Crystal; Space group; Case; Functional; Remark; Substitutional energy [eV]
InNb3; Pm-3n; Mn_Nb defect, 1 in 24; PET-OMat-S (machine-learned potential); -; 0.36
Sn2Te3; R-3m; Se substituting for Te (3-fold site), 1 in 21; r2SCAN; doubtful: it includes the strain energy of another functional's geometry; -0.24
ordered InSn0.5Ge0.5Te2; P2/m; Sb_Ge defect, 1 in 4; r2SCAN+SOC; doubtful: it includes the strain energy of another functional's geometry; -0.10
ordered Hf0.2Ti0.8C; R-3m; W_Hf defect, 1 in 4; PBEsol; -; 0.99
NiO3Sr; Pm-3m; Mg_Ni defect, 1 in 8; HSE06; doubtful; -1.55
BaS3Sc2; P-3m1; In_Sc defect, 1 in 8; r2SCAN; -; 3.58
ordered Ge0.125Si0.875; R-3m; As_Ge defect, under +0.8% of biaxial strain in the (0001) plane ({111} on the underlying cubic axes), 1 in 4; revTPSS; doubtful: it includes the strain energy of another functional's geometry; -0.23
Sb2Se5Sn2; P-3m1; Si_Sb defect, 1 in 8; r2SCAN+rVV10; -; 0.77
Cd3Sb3Tl2; P-1; Ga_Cd defect (3-fold site), 1 in 12; PET-OMat-S (machine-learned potential); -; 0.19
Al3Pt2; P-3m1; Pb_Pt defect, 1 in 18; vdW-DF3-opt1; doubtful; 4.55
chalcopyrite AgGaS2; I-42d; W substituting for Ga, 1 in 10; r2SCAN+D3(BJ); -; 2.99
As7Ga6In; Imm2; Sn_As defect (site 4 of 4), 1 in 14; MACE-MPA-0 (machine-learned potential); -; 1.04